First-principles data

We ran HSE06 on Ga$_{2}$Sr$_{2}$O$_{5}$ [Pbca] and found that its computed band gap is 4.8 eV.
When Pt$_{8}$Co (110) [I4/mmm] is calculated with r²SCAN, the work function is 5.6 eV.
When Bi$_{2}$Se$_{2}$S [R$\bar{3}$m] is calculated with r2SCAN+D4, the formation energy is -0.4 eV per atom.
When SrNdAlO4 [I4mm] is calculated with the Bethe-Salpeter equation (on r2SCAN's bands, from G0W0's gap) (remark: 4f levels left out), the computed photon energy of the first bright exciton (counted from G0W0's gap) is 5.53 eV.
We ran HSE06 on Ti$_{3}$O$_{3}$N$_{2}$ [Cmcm] and found that its volume is 11 Å³ per atom.
When WAl$_{2}$O$_{6}$ (11$\bar{2}$0) [P$\bar{3}$1m] is calculated with r²SCAN, the surface energy is 1.5 J/m².
We ran HSE06 on Be$_{3}$ZnSe$_{4}$ [R3m] and found that its formation energy is -0.9 eV per atom.
We ran r2SCAN, for the best-conducting or the mean polarisation on Nb3Sb [Pm-3n] (remark: above a zero of ε1 at 0.17 eV that is too damped to count) and found that its energy of the lowest plasmon for the best-conducting or the mean polarisation is 20.12 eV.
We ran r2SCANh, of the electrons alone, at long wavelengths on SnCa$_{6}$O$_{8}$ [Fm$\bar{3}$m] and found that its birefringence is 0.000 and its refractive index is 1.795.
When TiNiF$_{6}$ (01$\bar{1}$2) [R$\bar{3}$] is calculated with r²SCAN, the ionization energy is 8.1 eV.
When Ga$_{9}$Rh$_{3}$Sm$_{2}$ [Cmcm] is calculated with r²SCAN, the width of the hyperbolic range of photon energy is 0.00 eV, the chroma C* is 3, the lightness L* is 79, the redness a* is -3, the yellowness b* is 0.6 and the least plasma energy over polarisations is 2.65 eV.
We ran r2SCAN+rVV10 on Al$_{2}$BeSiN$_{4}$ (110) [Pc] (remark: may be polar) and found that its surface energy is 2.6 J/m².